According to rev-vdW-DF2, Hf on one Ti site 2.2 Å below the TiN(100) surface (remark: this method missed its lab check on pure metals) has a Hf-for-Ti substitution energy vs. solid hafnium and titanium of 0.48 eV and a ΔE_seg (this site minus the equivalent site at 4.2 Å depth) of 0.23 eV.
According to PBEsol on HSE06 geometries, the point defect Au_Zr in monoclinic zirconium(IV) oxide (charge +2, spin 1/2, about C1 symmetry, nucleus: O with 1 Au at 2.01 Å and 2 Zr at 2.18 to 2.26 Å, 2.64 Å from the atom with the most spin) has an isotropic part of the ¹⁷O hyperfine tensor of -5.11 MHz, a uniaxial hyperfine constant b of the oxygen-17 nucleus (A∥ = a + 2b) of -10.3 MHz, a quadrupolar coupling constant χ of oxygen-17 of -9.96 MHz and a site spin magnetisation (Voronoi-cell integration) of 0.067 electrons.